At the r²SCAN level, a regular O atom near the interface of amorphous HfO2 on amorphous In2O3 (5.5 Å into the amorphous HfO2 from interface 2, total charge +1, reaction: O-H → H on another O, sought towards the channel's middle) (remark: one path at one site in one model; the reactants have a lower arrangement; not checked against measurements) shows an Ea,fwd of 0.31 eV and an energy difference between final and initial states, E_f − Ei of 0.20 eV. According to r²SCAN, a Si dangling bond (backed by two C and one N) near the interface of nitrided SiO2 on 4H-SiC(11-20) (0.6 Å into the 4H-SiC from interface 1, total charge 0, reaction: Si-H + NH3 → Si-NH2 + H2) (remark: one path at one site in one model; not checked against measurements) has an Ea,fwd of 3.59 eV, a reverse barrier of 4.29 eV and an energy difference between final and initial states, E_f − Ei of -0.71 eV. At the r²SCAN level, vacant O site near the boundary between non-crystalline HfO2 and non-crystalline SiO2 (1.5 Å into the amorphous SiO2 from interface 1, total charge 0, reaction: the O vacancy + H2 → 2 H on its cations) (remark: one path at one site in one model; the H2 is bound to the site; not checked against measurements) shows an Ea,fwd of 0.12 eV, a reverse barrier of 0.83 eV and an energy difference between final and initial states, E_f − Ei of -0.70 eV. According to LC-ωPBE, a Ge dangling bond (backed by three Ge) near the interface of GeO2 on Ge(001) (1.5 Å into the Ge from interface 2, total charge 0, reaction: Ge• + HF → Ge-F + H) (remark: one path at one site in one model; the released atom ends up bonded, not free; more than one step, with one saddle converged; the reactants have a lower arrangement; not checked against measurements) has an Ea,fwd of 1.08 eV. At the r²SCAN+rVV10 level, an O-vacancy defect near the Hf0.5Zr0.5O2(100) (orthorhombic)/SiO2 (amorphous) interface (0.7 Å into the orthorhombic Hf0.5Zr0.5O2 from interface 1, total charge 0, reaction: the O vacancy + H2 → 2 H on its cations) (remark: one path at one site in one model; the start was held apart, and is no minimum; the H2 is bound to the site; a doubtful saddle; no saddle lies above both ends; more than one step, with one saddle converged; not checked against measurements) shows an Ea,fwd of 0.00 eV. At the HSE06 level, near-interface regular Hf–O bond, a-HfO2 on a-In3GaZn2O8 (1.7 Å into the amorphous HfO2 from interface 2, total charge 0, reaction: Hf-O + H2 → Hf-H + H-O) (remark: one path at one site in one model; not checked against measurements) shows an Ea,fwd of 1.17 eV, a reverse barrier of 0.60 eV and an energy difference between final and initial states, E_f − Ei of 0.57 eV. At the RPBE level, a threefold-coordinated Si atom with one dangling bond and three Si neighbours, near the interface between Si2N2O and Si(001) (1.0 Å into the Si from interface 2, total charge 0, reaction: Si-H → bare Si + H in a nearby bond) (remark: one path at one site in one model; the same calculation in HSE06 missed its lab check) shows an Ea,fwd of 2.18 eV, a reverse barrier of 0.47 eV and an energy difference between final and initial states, E_f − Ei of 1.72 eV. At the RPBE level, a regular Al-O bond near the interface of Al2O3 on Ga-terminated GaAs(001) (1.2 Å into the amorphous Al2O3 from interface 1, the upper cation-terminated (001) face of GaAs against Al2O3, total charge 0, reaction: Al-O + HF → Al-F + H-O) (remark: one path at one site in one model; the bonds that change differ from those named; may include a change elsewhere in the stack; the start is hardly a minimum; not checked against measurements) shows an Ea,fwd of 0.03 eV and an energy difference between final and initial states, E_f − Ei of -1.38 eV. At the HSE06 level, an O vacancy in the near-interface region of SiO2 on strained Si0.75Ge0.25(001) (matched to Si) (0.9 Å into the Si0.75Ge0.25 from interface 1, total charge 0, reaction: Si-Si + H2O → Si-OH + H-Si) (remark: one path at one site in one model; not checked against measurements) shows an Ea,fwd of 0.96 eV, a reverse barrier of 1.59 eV and an energy difference between final and initial states, E_f − Ei of -0.63 eV. According to r²SCAN+rVV10, an O vacancy near the interface of a-HfO2 on ML MoS2 (1.1 Å into the amorphous HfO2 from interface 1, total charge +2, reaction: H in the O vacancy + H on a nearby anion → the vacancy + H2) (remark: one path at one site in one model; may include a change elsewhere in the stack; the reactants have a lower arrangement; not checked against measurements) has an Ea,fwd of 1.08 eV and an energy difference between final and initial states, E_f − Ei of -0.04 eV. According to RPBE, near-interface regular In–O bond, a-Al2O3 on a-InGaZn4O7 (2.0 Å into the amorphous InGaZn4O7 from interface 2, total charge 0, reaction: among the atoms of In-O + HF, a step that breaks In-O, Zn-F, Zn-O, Zn-O, O-H and Al-O and forms In-F, Zn-O, Zn-O, Zn-F, O-Al, Al-O and O-H) (remark: one path at one site in one model; a more direct path may be much lower; not checked against measurements) has an Ea,fwd of 0.21 eV and a reverse barrier of 0.56 eV. At the RPBE level, the •Ga≡N3 defect near the interface of SiO2 on polar-face GaN (0.7 Å into the GaN from interface 1, the Ga face, (0001), of GaN against SiO2, total charge 0, reaction: Ga• + H2O → Ga-OH + H) (remark: one path at one site in one model; the released atom ends up bonded, not free; more than one step, with one saddle converged; not checked against measurements) shows an Ea,fwd of 1.59 eV. According to HISS, a regular Si-N bond near the interface of Si3N4 on the polar faces of GaN (1.1 Å into the amorphous Si3N4 from interface 2, the N face, (000-1), of GaN against Si3N4, total charge 0, reaction: Si-N + H2 → Si-H + H-N) (remark: one path at one site in one model; the bonds that change differ from those named; not checked against measurements) has an Ea,fwd of 2.35 eV, a reverse barrier of 2.49 eV and an energy difference between final and initial states, E_f − Ei of -0.14 eV. At the HISS level, an O vacancy near the interface of amorphous SiO2 on amorphous InGaZnO4 (model 2) (2.1 Å into the amorphous InGaZnO4 from interface 2, total charge +1, reaction: H in the O vacancy → the vacancy + H on a nearby anion) (remark: one path at one site in one model; an end point may not be fully relaxed; may include a change elsewhere in the stack; the path dips below its start; the reactants have a lower arrangement; not checked against measurements) shows an Ea,fwd of 1.11 eV. According to HISS, a normal near-interfacial Si-Si bond in a nitrided-SiO2-on-Si structure ((001) orientation) (1.2 Å into the Si from interface 1, total charge 0, reaction: Si-Si + NH3 → Si-NH2 + H-Si) (remark: one path at one site in one model; not checked against measurements) has an Ea,fwd of 2.34 eV, a reverse barrier of 1.62 eV and an energy difference between final and initial states, E_f − Ei of 0.72 eV. According to HSE06, near-interface regular Ga–O bond, a-Al2O3 on a-InGaZnO4 (2.3 Å into the amorphous InGaZnO4 from interface 1, total charge 0, reaction: among the atoms of Ga-O + H2, a step that breaks Ga-O, In-O, In-O, In-O, Zn-O, Zn-O, Zn-O, O-Al and H-H and forms In-O, In-O, Zn-O, Zn-H, Zn-O, O-H and O-Al) (remark: one path at one site in one model; a more direct path may be much lower; may include a change elsewhere in the stack; not checked against measurements) has an Ea,fwd of 0.98 eV and a reverse barrier of 0.45 eV.